Computed values

Calculations on AlH2(Me-amd) adsorbed on Al/Cu-terminated η2-CuAl(001) (axes b < c < a) (Me-amd: N,N'-dimethylacetamidinate) with optB88-vdW//rev-vdW-DF2 (remark: the same calculation in rev-vdW-DF2 missed its lab check on binding energies) yield a Gibbs free energy change on adsorption (harmonic) at 200 °C and 10 Pa of -0.83 eV, a Gibbs free energy change on adsorption (harmonic) at 300 °C and 10 Pa of -0.48 eV and a Gibbs free energy change on adsorption (harmonic) at 400 °C and 10 Pa of -0.14 eV.
Calculations on perovskite-type CaTiO3 in which neodymium replaces 1 of the calcium atoms and aluminum replaces 1 of the titanium atoms in 8 formula units (single SQS, zero stress, space group P1, pseudocubic axes with a ≤ b ≤ c) with r2SCAN+rVV10 (remark: not checked against measurements) yield a lattice parameter a of 3.801 Å, a cell length b of 3.803 Å, a lattice constant c of 3.811 Å and a V per formula unit of 55.07 Å³.
Calculations on the gas-phase ligand exchange Ru(EtCp)(dmpd) + AlCl3 → Ru(dmpd)Cl + Al(EtCp)Cl2 (dmpd: 2,4-dimethylpentadienyl) with ωB97M-V//ωB97X-D3(BJ) (remark: not checked against measurements; a lower saddle may exist) yield a relative enthalpy ΔH of the singlet TS in step 1 of 2 at 298 K (separated reactants as zero) of 37.9 kJ/mol.
Calculations on a Si atom (in SiH3; bonded to 3 H, and to O of the surface) of reacted SiH4 (split into SiH3 (on O) and H (on Zn)) on ZnO(0001) (wurtzite, hydroxylated, 5.6 bridging OH/nm²) (adsorbed at a surface density of 0.92 × 10¹⁴ per cm²) with PBEsol ΔSCF on r2SCAN+rVV10 geometries (remark: its lab check passed, but had no case like this; the slab has an unscreened polarization field; the slab's own field lowers the top's lines by roughly 0.2 eV against the substrate's; other products may be lower) yield an E_B(Si 2p3/2) (adsorbate-free surface E_vac = 0, calibrated to one experimental line) of 103.86 eV.
Calculations on a Cu dopant on a B site in cubic boron arsenide (most favourable atomic arrangement for each defect charge) with HSE06 (remark: the spin is unsure; it may have changed its form; not checked against measurements) yield a (0/-1) charge transition level above the VBM at -1% strain under uniaxial stress along [110], most favorable defect orientation of 0.332 eV.
Calculations on Re-for-Sn substitution in a freestanding 1T-phase SnS2 monolayer with HSE06 (remark: a hybrid suits the metal reservoir poorly; a lower bound, as the guest's own compounds aren't counted; not checked against measurements) yield a formation enthalpy of the neutral defect, ΔH_f(q = 0), Sn-rich, Re chemical potential set by hcp Re of 0.33 eV and a formation enthalpy of the neutral defect, ΔH_f(q = 0), S-rich, Re chemical potential set by hcp Re of -1.03 eV.
Calculations on an O atom (bonded to 2 Al at 1.76 Å and 1 In at 2.15 Å; 4.3 Å from the defect's centre; 1.3 Å into the amorphous Al2O3 from the interface) at an In dangling bond (backed by two P and one O) (charge 0; spin moment 1 μB; 0.4 Å into the InP from the interface) in a stack of Al2O3 on the In-terminated (001) face of InP with PBEsol ΔSCF on HSE06 geometries (remark: atoms' shifts narrowly missed their lab check; one small model of the interface) yield an initial-state part of ΔE_B(O 1s) w.r.t. the mean E_B of interior sites in amorphous Al2O3 with the defect absent of 0.31 eV and an O 1s final-state shift, referenced to the mean peak position in the interior of the pristine amorphous Al2O3 of -0.59 eV.
With PBEsol, we obtain for Sn at the coincidence interface of Cu(111) with W(110) (one solute atom per 1.11 nm², matched at 10:8 surface cells, rotated by 5.3°, W strained by -0.3% and -2.3%) (remark: the same calculation in r2SCAN missed its lab check; an idealized interface, with no sites tried inside the W; the conductor would break within itself first) a Rice-Wang change in work of separation per solute atom, solute on the W fracture surface (negative if embrittling) of -1.31 eV.
Calculations on tetragonal W5Si3 (pentatungsten trisilicide) (space group #140) (structure type W5Si3, shear plane (110), shear direction [001], other σ_ij = 0) with r²SCAN yield a lowest zone-center optical phonon frequency at 24.5% shear strain (negative if imaginary) of 0.83 THz.
Calculations on the band of the symmetric N-C stretch of CH3 bonded to N (3 modes per cell) at the reacting site after the step O-H* + Hf(NMe2)4 → O-Hf(NMe2)3* + HNMe2 on OH/H-terminated Ge(100)-(2×1) (one of each per dimer, all OH on the same side of the dimer row) (slab model with a cell area of 1.3 nm²) with PBEsol (remark: another conformer than in r2SCAN+rVV10; the product may have lower forms) yield an intensity-weighted mean harmonic frequency of 953 cm^-1.
With DD-RSH-CAM, we obtain for P on O's site in YAG (Y3Al5O12) (space group Ia-3d) (remark: a further charge may be stable; this method missed its lab check) a maximum stable charge state of 7 e.
Calculations on a Pb dopant on a La site in cubic lanthanum oxide (at the 8a Wyckoff position with 6 O nearest neighbours, average distance 2.45 Å) with HSE06 yield a nearest-neighbour Pb–O distance, charge state +1 of 2.25 Å, an off-center displacement of Pb (charge state +1) of 0.00 Å, a nearest-neighbour Pb–O distance, charge state -2 of 2.54 Å, an off-center displacement of Pb (charge state -2) of 0.44 Å, a nearest-neighbour Pb–O distance, charge state -3 of 2.53 Å and an off-center displacement of Pb (charge state -3) of 0.77 Å.
With HSE06, we obtain for a Mn dopant on a Ti site in tetragonal strontium titanate (space group #140) (charge -2, spin 5/2, about Ci symmetry, nucleus: Ti with 6 O at 1.81 to 2.03 Å, 3.88 Å from the atom with the most spin, mean of 4 alike) (remark: hardly checked against measurements for such a metal; some of the distortion may be the host's own) a ⁴⁷Ti Fermi contact term a_iso of -0.19 MHz and a ⁴⁷Ti anisotropic hyperfine coupling b (A∥ = a + 2b) of -0.16 MHz.
Calculations on SiH2I2 adsorbed on Si-terminated tetragonal WSi2(112) precovered with 4.0 N(CH3)2 per nm² (periodic surface cell of 1.24 square nanometres) with RPBE//rev-vdW-DF2 (remark: the same calculation in rev-vdW-DF2 missed its lab check on clean surfaces) yield a binding energy to the surface (negative if bound) of 0.25 eV and a ΔE_ads relative to the clean surface (positive = weaker adsorption) of 0.06 eV.
With r²SCAN, we obtain for Zn and Ti co-doped wurtzite AlN (8.33% and 8.33% of cation sites, respectively) ((0001) epitaxial film, biaxial strain of -1%, alloy modelled by one Al40Zn4Ti4N48 SQS, spatially uniform P reversal passing through hexagonal BN-like layers) (remark: not checked against measurements) a switching barrier E_b of 434.6 meV per formula unit, an energy offset of the reversed-polarization state from the starting state, without dopant migration of 4.1 meV per formula unit and a P_sp (half the switching charge along c) of 135.4 μC/cm2.
Calculations on an Al atom (bonded to 3 N at 1.81 to 1.82 Å; 2.4 Å from the defect's centre; 5.7 Å into the Al0.25Ga0.75N from the interface at the metal face (0001) of Al0.25Ga0.75N) at an N vacancy (charge +3; 5.8 Å into the Al0.25Ga0.75N from the interface at the N face (000-1) of Al0.25Ga0.75N) in a stack of Si3N4 on polar Al0.25Ga0.75N surfaces with HSE06 ΔSCF (remark: atoms' shifts narrowly missed their lab check; one small model of the interface; the frozen core made Al's shifts 12% off in test molecules) yield a ΔE_B(Al 2p) with respect to the mean E_B inside the Al0.25Ga0.75N without the defect of 1.88 eV.
With DD-PBE0 on HSE06 geometries, we obtain for an interstitial H atom complexed with an Y dopant on a Hf site in zircon-type hafnium silicate (charge -1, spin 1/2, about C1 symmetry, nucleus: Si with 4 O at 1.62 to 1.65 Å, 1.87 Å from the atom with the most spin) (remark: this charge is never the stable one; the isotropic part lacks core polarization) a ²⁹Si a_iso of 28.5 MHz and an anisotropic ²⁹Si hyperfine constant b (A∥ = a + 2b) of -1.69 MHz.
Calculations on the band of the O-H stretch of OH bonded to Si (one mode per cell) at the reacting site before the step Hf-O-H* + TiCl4 → Hf-O-TiCl3* + HCl (earlier: HfCl4 binds at O-H and loses Cl as HCl, then H2O replaces the grafted group's Cl with OH, releasing HCl (three times)) on SiO2(101) (α-cristobalite, 4.9 single silanols/nm²) (slab model with a cell area of 1.6 nm²) with rev-vdW-DF2 yield an average interatomic distance in the bonds that stretch of 0.974 Å.
Calculations on interstitial V in Ta5N6 (space group P63/mcm) with r²SCAN yield a V Bader charge of 1.46 e, a V site moment, m(V) of 2.04 μB, a relaxation volume of 4.9 Å³ and a shortest vanadium-nitrogen distance of 2.15 Å.
With PBEsol ΔSCF on r2SCAN+rVV10 geometries, we obtain for a Cl atom (in Cl2Si; bonded to Si; one of 2 alike) of the adsorbed product of the step SiCl3* → SiCl2* + Cl* (earlier: Si2Cl6 dissociates at its bond to SiCl3; SiCl3 = trichlorosilyl) on bare m-ZrO2(-111) surface (adsorbed at a surface density of 0.75 × 10¹⁴ per cm²) (remark: not checked against measurements; the product may have lower forms) a Cl 2p3/2 binding energy shift relative to Cl bonded to Si in gas-phase Si2Cl6 of -1.98 eV.
With RPBE//rev-vdW-DF2, we obtain for the reaction WH2Cp2(g) + 4 CH3CH2OH(g) → W(s) + 4 CH3CHO(g) + 5 C2H4(g) (remark: this method missed its lab check, putting depositions too far uphill) an electronic reaction energy ΔE_r of 1.72 eV, a Gibbs free energy of reaction at 200 °C and 1 bar partial pressure of each gas of -2.13 eV, a Gibbs free energy of reaction at 300 °C and 1 bar partial pressure of each gas of -2.85 eV and a Gibbs free energy of reaction at 400 °C and 1 bar partial pressure of each gas of -3.55 eV.
With HISS, we obtain for an Al dopant on a Zr site in HfZrO4 (HZO) (space group #7) (overall spin moment 1 μB when the defect charge is 0, 0 μB when it is -1) (remark: the same atoms are lower as another defect; the host also self-traps holes; such values missed their lab check) a Franck-Condon photoionization energy for hole release from charge 0 of 3.23 eV.
Calculations on InAs (F-43m) with 6.25% of the As atoms replaced by Cl (1.1×10²¹ cm⁻³) (periodic array of neutral dopants, at the undoped r2SCAN+rVV10 lattice, site symmetry mm2) with r²SCAN (remark: not checked against measurements; the host is distorted throughout the cell) yield a lattice strain Δa/a_0 normalised by the number of dopant atoms per unit volume of -0.75 Å³ and a theoretical strain-induced band-gap shift (dopant lattice strain only) of 0.014 eV.
With r²SCAN, we obtain for an In atom (bonded to 6 O; 3.67 Å from the defect) at interstitial H (charge -1; as H on metal; nearest metals Ga at 1.5 Å, In at 2.5 Å, Ga at 2.6 Å, Ga at 3.1 Å and In at 3.4 Å) in amorphous In-Ga mixed oxide with a molar In-to-Ga ratio of 2:1 (remark: not checked against measurements; a learned potential made the glass; usually not the lowest form at this charge; includes a lasting rearrangement of the glass; without the cell's charged background, about 0.2 eV higher per unit of positive charge; with the core hole its sign may differ) an initial-state In 1s core-level binding energy shift relative to the In average in the defect-free film of 0.17 eV and an initial-state contribution to the In 1s binding energy shift, referenced to the same atom with no defect present of 0.11 eV.
Calculations on Re on Ga's site in Ga3AlP4 (space group P-43m) (an ordered alloy) with DD-RSH-CAM (remark: a charge may not be stable) yield a maximum stable charge state of 2 e.
Calculations on an ordered monolayer of the sulfonic acid C12H26O3S (R-SO3H → RSO3* + ½ H2, R = dodecyl) on pristine (111) facet of Ir (5.24 molecules/nm², 1 per cell) with rev-vdW-DF2 (remark: this kind of calculation missed its lab check; such tilts were far too large) yield a tilt angle of the tails relative to the surface normal of 25 degrees.
With PBEsol ΔSCF on r2SCAN+rVV10 geometries, we obtain for a surface N atom (bonded to 3 Si; 0.4 Å below the adsorbate-free surface's top heavy atom; N-Si 1.72 to 1.87 Å) beside reacted MoF6 (split into F3Mo (on N) and 3 × F (on Si)) on bare (0001) β-Si3N4 (adsorbed at a surface density of 0.67 × 10¹⁴ per cm²) (remark: its lab check passed, but had no case like this; the surface is metastable, as it has a lower form; other products may be lower) an E_B(N 1s) (adsorbate-free surface E_vac = 0, calibrated to one experimental line) of 402.72 eV and a N 1s CLS relative to the substrate component of -0.09 eV.
With r²SCAN, we obtain for P bound to the Si vacancy in orthorhombic IrSi (iridium monosilicide) (space group #62) (phosphorus with 6 Ir and 2 Si in its coordination shell) (remark: not checked against measurements; the lowest interstitial has a host atom off its site, which may take a high barrier to reach; in the undisturbed crystal it would dissolve less, bind to vacancies more strongly and perhaps move faster) an E_b of interstitial P to the vacancy (no ZPE, E_b > 0 for attraction) of 5.19 eV and a vacancy trapping energy of interstitial phosphorus with zero-point correction (positive when trapping is favorable) of 5.19 eV.
Calculations on the ligand transfer F* + AlCl(CH3)2 → CH3* + AlFCl(CH3), which hands CH3 to a top Mg atom (originally bonded to 5 F) on MgF2(110) (1.58 nm² cell) with r2SCAN+rVV10 yield a ZPE correction to E_ads before reaction of 0.06 eV.
With r²SCAN, we obtain for an O atom (bonded to 3 Ga; 3.81 Å from the defect) at interstitial H (charge -1; as a hydroxyl; nearest metals Ga at 2.4 Å, Ga at 2.5 Å, Ga at 2.6 Å, Ga at 3.1 Å and Ga at 3.2 Å) in amorphous Ga-Zn mixed oxide with a molar Ga-to-Zn ratio of 5:1 (remark: such values missed their lab check; a learned potential made the glass; metals trap two of the electrons; includes a lasting rearrangement of the glass) a ¹⁷O NMR quadrupolar coupling parameter C_Q of 6.19 MHz and a η (EFG) of 0.41.
With HSE06, we obtain for an interstitial Ni atom in monoclinic hafnium oxide (space group #14) (most favourable atomic arrangement for each defect charge) (remark: not checked against measurements) a relaxation volume in charge state 0 of 4.7 Å³, a dE_f/dε for biaxial strain in the (001) plane, tension positive, q = 0 of -117 meV/% and a ∂E_form/∂ε for [100] uniaxial loading with free lateral relaxation, tensile strain positive, charge 0 of -13 meV/%.
Calculations on an interstitial H atom complexed with a vacant P site in zinc-blende gallium phosphide (charge +1, spin 1/2, about Cs symmetry, nucleus: Ga with 3 P at 2.31 to 2.32 Å, 4.03 Å from the atom with the most spin, mean of 2 alike) with PBEsol on HSE06 geometries (remark: this charge is never the stable one) yield a site spin magnetisation (Voronoi-cell integration) of 0.080 electrons.